First-principles data

PBE+D3(BJ) run on In3GaSe2S2 (P3m1) finished: c33 = 39.66 GPa, c44 = 9.21 GPa, hole effective mass (harmonic mean over directions) = 0.296 m0
DFT-LDA run on CuPt-ordered AlGaAs2 (No. 160) finished: volume per atom = 22.4 Å3/atom